DFT results

Compound & Symmetry & Case & Functional & Total magnetic moment change ΔM upon vacancy formation [μ_B] \\
\hline
CaMgBiI & #156 & $\mathrm{Vac_{I}}^{×}$ & r²SCAN+rVV10 & 1 \\